First-principles data

formula; symmetry; system; theory; remark; result
SnZrNi2; Fm-3m, no. 225; crystal structure from r2SCAN; r2SCAN+SOC + Boltzmann transport with a constant mean free path; the same calculation in r2SCAN missed its lab check; ordinary Hall coefficient R_0 in the weak-field limit at 295 K (negative for electron-like carriers) 3.29 ×10⁻¹⁰ m³/C
rock-salt YS; Fm-3m; r2SCAN structure; PBEsol + Boltzmann transport with a constant relaxation time; the same calculation in r2SCAN missed its lab check on Hall coefficients for a constant mean free path; ordinary Hall coefficient R_0 in the weak-field limit at 295 K (negative for electron-like carriers) -2.20 ×10⁻¹⁰ m³/C
hcp Ca; -; crystal structure from r2SCAN; PBEsol + Boltzmann transport with a constant mean free path; "the same calculation in r2SCAN missed its lab check; the mean Hall coefficient's sign depends on the scattering that is assumed"; "ordinary low-field Hall coefficient R_H for B ∥ a at 295 K (negative for electrons) 3.03 ×10⁻¹⁰ m³/C; ordinary part of the weak-field Hall coefficient at 295 K for H//c (R_H < 0 if electron-like) 8.16 ×10⁻¹⁰ m³/C; low-field ordinary Hall constant at 295 K, averaged over field directions (positive if hole-like) 4.74 ×10⁻¹⁰ m³/C"
Cs5Cd2Tl11; Amm2; r2SCAN structure, axes a < c < b; r2SCAN+SOC + Boltzmann transport with a constant relaxation time; "the same calculation in r2SCAN missed its lab check on Hall coefficients for a constant mean free path; so anisotropic that a polycrystal's value can lie far from the mean"; "ordinary low-field Hall coefficient R_H for B ∥ a at 295 K (negative for electrons) 186 ×10⁻¹⁰ m³/C; normal Hall coefficient at 295 K (low field along b, negative for n-type conduction) 116 ×10⁻¹⁰ m³/C; ordinary part of the weak-field Hall coefficient at 295 K for H//c (R_H < 0 if electron-like) 117 ×10⁻¹⁰ m³/C; low-field ordinary Hall constant at 295 K, averaged over field directions (positive if hole-like) 140 ×10⁻¹⁰ m³/C"
Rh5Ga2As; Pbam; r2SCAN structure, axes c < a < b; r2SCAN + Boltzmann transport with a constant relaxation time; this method missed its lab check on Hall coefficients for a constant mean free path; "ordinary low-field Hall coefficient R_H for B ∥ a at 295 K (negative for electrons) 1.61 ×10⁻¹⁰ m³/C; normal Hall coefficient at 295 K (low field along b, negative for n-type conduction) 2.62 ×10⁻¹⁰ m³/C; ordinary part of the weak-field Hall coefficient at 295 K for H//c (R_H < 0 if electron-like) 1.76 ×10⁻¹⁰ m³/C; low-field ordinary Hall constant at 295 K, averaged over field directions (positive if hole-like) 2.00 ×10⁻¹⁰ m³/C"
Pb3Y; Pm-3m, no. 221; crystal structure from r2SCAN; HSE06 + Boltzmann transport with a constant mean free path; the same calculation in r2SCAN missed its lab check; ordinary Hall coefficient R_0 in the weak-field limit at 295 K (negative for electron-like carriers) 2.09 ×10⁻¹⁰ m³/C
Nb3Al2N; P4132; r2SCAN structure; HSE06 + Boltzmann transport with a constant relaxation time; the same calculation in r2SCAN missed its lab check on Hall coefficients for a constant mean free path; ordinary Hall coefficient R_0 in the weak-field limit at 295 K (negative for electron-like carriers) 4.75 ×10⁻¹⁰ m³/C
OsW2B2; Pnnm, no. 58; r2SCAN-optimized geometry with lattice parameters c < a < b; PBEsol + Boltzmann transport with a constant mean free path; "the same calculation in r2SCAN missed its lab check; the mean Hall coefficient's sign depends on the scattering that is assumed"; "ordinary low-field Hall coefficient R_H for B ∥ a at 295 K (negative for electrons) 0.450 ×10⁻¹⁰ m³/C; normal Hall coefficient at 295 K (low field along b, negative for n-type conduction) 1.31 ×10⁻¹⁰ m³/C; ordinary part of the weak-field Hall coefficient at 295 K for H//c (R_H < 0 if electron-like) -0.106 ×10⁻¹⁰ m³/C; low-field ordinary Hall constant at 295 K, averaged over field directions (positive if hole-like) 0.551 ×10⁻¹⁰ m³/C"
PdHf2Sb3; P-4m2, no. 115; crystal structure from r2SCAN; HSE06 + Boltzmann transport with a constant relaxation time; "the same calculation in r2SCAN missed its lab check on Hall coefficients for a constant mean free path; so anisotropic that a polycrystal's value can lie far from the mean"; "ordinary low-field Hall coefficient R_H for B ∥ a at 295 K (negative for electrons) 5.44 ×10⁻¹⁰ m³/C; ordinary part of the weak-field Hall coefficient at 295 K for H//c (R_H < 0 if electron-like) -0.938 ×10⁻¹⁰ m³/C; low-field ordinary Hall constant at 295 K, averaged over field directions (positive if hole-like) 3.31 ×10⁻¹⁰ m³/C"
OsLaSi3; I4mm, no. 107; crystal structure from r2SCAN; LAK + Boltzmann transport with a constant relaxation time; the same calculation in r2SCAN missed its lab check on Hall coefficients for a constant mean free path; "ordinary low-field Hall coefficient R_H for B ∥ a at 295 K (negative for electrons) 2.44 ×10⁻¹⁰ m³/C; ordinary part of the weak-field Hall coefficient at 295 K for H//c (R_H < 0 if electron-like) 2.53 ×10⁻¹⁰ m³/C; low-field ordinary Hall constant at 295 K, averaged over field directions (positive if hole-like) 2.47 ×10⁻¹⁰ m³/C"
D023-ZrGa3; I4/mmm; r2SCAN structure; r2SCAN+SOC + Boltzmann transport with a constant mean free path; "the same calculation in r2SCAN missed its lab check; so anisotropic that a polycrystal's value can lie far from the mean"; "ordinary low-field Hall coefficient R_H for B ∥ a at 295 K (negative for electrons) -1.38 ×10⁻¹⁰ m³/C; ordinary part of the weak-field Hall coefficient at 295 K for H//c (R_H < 0 if electron-like) -0.573 ×10⁻¹⁰ m³/C; low-field ordinary Hall constant at 295 K, averaged over field directions (positive if hole-like) -1.11 ×10⁻¹⁰ m³/C"
YCuSi; P63/mmc; r2SCAN structure; LAK + Boltzmann transport with a constant mean free path; "the same calculation in r2SCAN missed its lab check; the mean Hall coefficient's sign depends on the scattering that is assumed"; "ordinary low-field Hall coefficient R_H for B ∥ a at 295 K (negative for electrons) -5.92 ×10⁻¹⁰ m³/C; ordinary part of the weak-field Hall coefficient at 295 K for H//c (R_H < 0 if electron-like) -7.30 ×10⁻¹⁰ m³/C; low-field ordinary Hall constant at 295 K, averaged over field directions (positive if hole-like) -6.38 ×10⁻¹⁰ m³/C"
Al7Au3Lu; R-3c, no. 167; crystal structure from r2SCAN; r2SCAN+SOC + Boltzmann transport with a constant relaxation time; "the same calculation in r2SCAN missed its lab check on Hall coefficients for a constant mean free path; so anisotropic that a polycrystal's value can lie far from the mean"; "ordinary low-field Hall coefficient R_H for B ∥ a at 295 K (negative for electrons) 6.71 ×10⁻¹⁰ m³/C; ordinary part of the weak-field Hall coefficient at 295 K for H//c (R_H < 0 if electron-like) 0.617 ×10⁻¹⁰ m³/C; low-field ordinary Hall constant at 295 K, averaged over field directions (positive if hole-like) 4.68 ×10⁻¹⁰ m³/C"
SnCu4Sc; F-43m, no. 216; crystal structure from r2SCAN; r2SCAN + Boltzmann transport with a constant mean free path; "this method missed its lab check; the lattice has imaginary phonons at 295 K in one or more functionals"; ordinary Hall coefficient R_0 in the weak-field limit at 295 K (negative for electron-like carriers) -2.30 ×10⁻¹⁰ m³/C
NbSiAs; P4/nmm; r2SCAN structure; r2SCAN + Boltzmann transport with a constant mean free path; "this method missed its lab check; the mean Hall coefficient's sign depends on the scattering that is assumed; the bands' parts of the mean Hall coefficient nearly cancel, so unequal scattering could change even its sign"; "ordinary low-field Hall coefficient R_H for B ∥ a at 295 K (negative for electrons) -8.56 ×10⁻¹⁰ m³/C; ordinary part of the weak-field Hall coefficient at 295 K for H//c (R_H < 0 if electron-like) 17.6 ×10⁻¹⁰ m³/C; low-field ordinary Hall constant at 295 K, averaged over field directions (positive if hole-like) 0.157 ×10⁻¹⁰ m³/C"
LaLiGe2; Pnma, no. 62; geometry optimized at the r²SCAN level, axis convention b < a < c; r2SCAN + Boltzmann transport with a constant relaxation time; "this method missed its lab check on Hall coefficients for a constant mean free path; so anisotropic that a polycrystal's value can lie far from the mean"; "ordinary low-field Hall coefficient R_H for B ∥ a at 295 K (negative for electrons) -11.7 ×10⁻¹⁰ m³/C; normal Hall coefficient at 295 K (low field along b, negative for n-type conduction) -8.13 ×10⁻¹⁰ m³/C; ordinary part of the weak-field Hall coefficient at 295 K for H//c (R_H < 0 if electron-like) 1.85 ×10⁻¹⁰ m³/C; low-field ordinary Hall constant at 295 K, averaged over field directions (positive if hole-like) -6.00 ×10⁻¹⁰ m³/C"
NaSn5; P-421m; r2SCAN structure; r2SCAN+SOC + Boltzmann transport with a constant mean free path; "the same calculation in r2SCAN missed its lab check; so anisotropic that a polycrystal's value can lie far from the mean"; "ordinary low-field Hall coefficient R_H for B ∥ a at 295 K (negative for electrons) -25.6 ×10⁻¹⁰ m³/C; ordinary part of the weak-field Hall coefficient at 295 K for H//c (R_H < 0 if electron-like) -0.910 ×10⁻¹⁰ m³/C; low-field ordinary Hall constant at 295 K, averaged over field directions (positive if hole-like) -17.4 ×10⁻¹⁰ m³/C"
safflorite (CoAs2); Pnnm, no. 58; r2SCAN-optimized geometry with lattice parameters c < a < b; PBEsol + Boltzmann transport with a constant relaxation time; "the same calculation in r2SCAN missed its lab check on Hall coefficients for a constant mean free path; a component's sign depends on the scattering that is assumed; so anisotropic that a polycrystal's value can lie far from the mean"; "ordinary low-field Hall coefficient R_H for B ∥ a at 295 K (negative for electrons) -2.14 ×10⁻¹⁰ m³/C; normal Hall coefficient at 295 K (low field along b, negative for n-type conduction) -2.09 ×10⁻¹⁰ m³/C; ordinary part of the weak-field Hall coefficient at 295 K for H//c (R_H < 0 if electron-like) -2.98 ×10⁻¹⁰ m³/C; low-field ordinary Hall constant at 295 K, averaged over field directions (positive if hole-like) -2.40 ×10⁻¹⁰ m³/C"
D022 Ni3V; -; crystal structure from r2SCAN; HSE06 + Boltzmann transport with a constant mean free path; "the same calculation in r2SCAN missed its lab check; a component's sign depends on the scattering that is assumed"; "ordinary low-field Hall coefficient R_H for B ∥ a at 295 K (negative for electrons) 1.38 ×10⁻¹⁰ m³/C; ordinary part of the weak-field Hall coefficient at 295 K for H//c (R_H < 0 if electron-like) 0.862 ×10⁻¹⁰ m³/C; low-field ordinary Hall constant at 295 K, averaged over field directions (positive if hole-like) 1.21 ×10⁻¹⁰ m³/C"
Chevrel phase Mo6LiSe8; -; crystal structure from r2SCAN; HSE06 + Boltzmann transport with a constant mean free path; "the same calculation in r2SCAN missed its lab check; the mean Hall coefficient's sign depends on the scattering that is assumed"; "ordinary low-field Hall coefficient R_H for B ∥ a at 295 K (negative for electrons) 11.9 ×10⁻¹⁰ m³/C; ordinary part of the weak-field Hall coefficient at 295 K for H//c (R_H < 0 if electron-like) 7.29 ×10⁻¹⁰ m³/C; low-field ordinary Hall constant at 295 K, averaged over field directions (positive if hole-like) 10.3 ×10⁻¹⁰ m³/C"
Mg2BaSi2; I4/mmm, no. 139; crystal structure from r2SCAN; HSE06 + Boltzmann transport with a constant mean free path; the same calculation in r2SCAN missed its lab check; "ordinary low-field Hall coefficient R_H for B ∥ a at 295 K (negative for electrons) 37.8 ×10⁻¹⁰ m³/C; ordinary part of the weak-field Hall coefficient at 295 K for H//c (R_H < 0 if electron-like) -16.8 ×10⁻¹⁰ m³/C; low-field ordinary Hall constant at 295 K, averaged over field directions (positive if hole-like) 19.6 ×10⁻¹⁰ m³/C"
LiSnS2; R-3m; r2SCAN structure; r2SCAN + Boltzmann transport with a constant mean free path; "this method missed its lab check; the lattice has imaginary phonons at 295 K in one or more functionals; the mean Hall coefficient's sign depends on the scattering that is assumed"; "ordinary low-field Hall coefficient R_H for B ∥ a at 295 K (negative for electrons) 1.59 ×10⁻¹⁰ m³/C; ordinary part of the weak-field Hall coefficient at 295 K for H//c (R_H < 0 if electron-like) -3.11 ×10⁻¹⁰ m³/C; low-field ordinary Hall constant at 295 K, averaged over field directions (positive if hole-like) 0.022 ×10⁻¹⁰ m³/C"
GaCu2Ca2; Immm, no. 71; crystal structure from r²SCAN, cell edges a, b, c in order of increasing length; HSE06 + Boltzmann transport with a constant relaxation time; "the same calculation in r2SCAN missed its lab check on Hall coefficients for a constant mean free path; the mean Hall coefficient's sign depends on the scattering that is assumed; so anisotropic that a polycrystal's value can lie far from the mean"; "ordinary low-field Hall coefficient R_H for B ∥ a at 295 K (negative for electrons) -4.72 ×10⁻¹⁰ m³/C; normal Hall coefficient at 295 K (low field along b, negative for n-type conduction) 0.061 ×10⁻¹⁰ m³/C; ordinary part of the weak-field Hall coefficient at 295 K for H//c (R_H < 0 if electron-like) 0.946 ×10⁻¹⁰ m³/C; low-field ordinary Hall constant at 295 K, averaged over field directions (positive if hole-like) -1.24 ×10⁻¹⁰ m³/C"
TlNa; Fd-3m, no. 227; crystal structure from r2SCAN; r2SCAN+SOC + Boltzmann transport with a constant mean free path; "the same calculation in r2SCAN missed its lab check; the lattice has imaginary phonons at 295 K in one or more functionals"; ordinary Hall coefficient R_0 in the weak-field limit at 295 K (negative for electron-like carriers) -51.5 ×10⁻¹⁰ m³/C